Calculated properties

Calculations on a neutral Se_B center in Y₅BSe₄ in I4/m (40-atom host supercell) with OFR2 yield a DOS within ~0.4 eV of E_F of 0.378 states/eV per atom.

With r2SCAN+rVV10, we obtain for a neutral Ge_Li center (site 2 of 2) in Li₂PbGeCl₆ in R3 (40-atom host supercell) a calculated largest spacing between adjacent energy levels near the Fermi level of 3.111 eV and a calculated gap between the highest occupied and lowest unoccupied levels of 0.268 eV.

With DFT (PBEsol), we obtain for a neutral Pt vacancy in Pt4Pd5Ge4 in P-1 (26-atom cell, from the pure elements) a ΔE_f of 0.79 eV.

Calculations on TiWCu in P4/nmm with r2SCAN meta-GGA yield a ΔE_f of -0.13 eV/atom.

Calculations on a neutral Ga_P center (site 3 of 6) in ordered In₀.₅Ga₀.₅P₀.₇₅As₀.₂₅ in Pm (32-atom host supercell) with HSE06 hybrid DFT yield a calculated gap between the highest occupied and lowest unoccupied levels of 0.000 eV.

With r2SCAN+rVV10, we obtain for HfTaSe in P4/nmm a calculated band gap E_g of 0.00 eV.

With DFT (PBEsol), we obtain for ZnInSn in F4̄3m (remark: doubtful) a DOS within ~0.2 eV of E_F of 0.497 states/eV per atom and a Fermi-surface average of v_F of 11.18 10⁵ m/s.

With HSE06 hybrid DFT, we obtain for a neutral Cᵢ center in Co₂HfCSi in Cmcm (30-atom simulation cell, with respect to the elemental phases) (remark: doubtful: it includes the strain energy of another functional's geometry) a ΔE_f of 2.39 eV.